corundum (Al$_2$O$_3$), vacancy–C complex (v$_{\mathrm{Al}}$–C$_{\mathrm{Al}}$), charge -1, spin 1/2, about C1 symmetry, nucleus: Al with 6 O at 1.80 to 2.05 Å, 1.94 Å from the atom with the most spin / HSE06 / ²⁷Al nuclear quadrupole coupling constant (NQCC): 6.08 MHz / η$_{EFG}$: 0.26 / local spin population from Voronoi analysis: -0.007 electrons / s-orbital spin population in the atom's PAW sphere: -0.002 electrons / N$_p$↑ − N$_p$↓ in the atom's PAW sphere: -0.004 electrons / atomic d spin population ρ$_d$ (PAW sphere): -0.001 electrons
wurtzite AlN in P63mc, vacancy of N next to interstitial H, charge +1, spin 1/2, about C1 symmetry, nucleus: Al with 3 N at 1.85 to 1.89 Å, with the most spin / PBEsol on HSE06 geometries (remark: this charge is never the stable one) / ²⁷Al nuclear quadrupole coupling constant (NQCC): 14.4 MHz / local spin population from Voronoi analysis: 0.224 electrons